First-principles data

[HSE06 + SOC] SnSiSe4 [P-42c]: intrinsic a-axis conductivity normalised by the relaxation time τ at 600 K = 6.7e-05 ×10¹⁸ per Ω m s, intrinsic electrical conductivity in the c direction divided by the relaxation time at 600 K = 7e-05 ×10¹⁸ per Ω m s
[DFT (r2SCAN)] Ca5TaN4F2 [Amm2]: energy separation to the next valence band of the same spin = 2.08 eV
[r2SCAN with HSE06 band edges] barium zirconate (BaZrO3) [#140], Al-for-Zr substitution, in the growth that favours it most: formation energy (EF = Eg/2) = 0.42 eV
[hybrid DFT (HSE06)] diamond (carbon), pair made of an As substitutional and a Ge substitutional (remark: shallow levels aren't counted): q_max (most positive stable charge) = 1 e
[DFT (r2SCAN)] SrAuGa6 [#123]: Vzz(Au) = 8.41 ×10²¹ V/m², quadrupole asymmetry parameter for gold = 0.00
[r2SCAN + SOC] Ni4Rh [I4/mmm]: orbital contribution to the Rh magnetic moment with spins oriented along the a axis = 0.065 μ_B
[DFT (r2SCAN)] Ba2OsO5(OH) [Cm], 189Os Mössbauer spectrum: quadrupolar coupling constant at the Os nucleus = 15.95 mm/s, Vzz(Os) = 22.4 ×10²¹ V/m², quadrupole asymmetry parameter for osmium = 0.82
[r2SCAN+U] Ag3CoF7 [#1]: net magnetic moment μ = 0.00 μB per atom